Calculated properties

Calculations on a Ti dopant on an As site (TiAs) in alpha-As2Te3 [C2/m] (Wyckoff letter i, multiplicity 4, bonded to 6 Te, mean bond length 2.87 Å) with DD-RSH-CAM yield a distance from the Ti atom to its nearest neighbour, Te (charge +1) of 2.67 Å, a displacement of the Ti atom from the lattice site (charge +1) of 0.08 Å, a distance from the Ti atom to its nearest neighbour, Te (charge 0) of 2.80 Å and a displacement of the Ti atom from the lattice site (charge 0) of 0.15 Å.